DFT results

compound; case; functional; remark; ΔG of reaction (25 °C) [kJ mol⁻¹]
the aqueous reaction SiH(NH2)3 + H2O → Si(OH)(NH2)3 + H2; undissociated molecules at 1 mol/L in pure water, no explicit solvent; PBE0-D3(BJ)/SMD//B3LYP-D4; checked against only a few measurements; -81.5
the aqueous reaction H2O + SiF(OH)2(OSiH3) → HF + Si(OH)3(OSiH3); undissociated molecules at 1 mol/L in pure water, no explicit solvent; LC-ωPBE-D3(BJ)/SMD//B3LYP-D4; "checked against only a few measurements; the continuum hydrates HF too weakly"; 31.8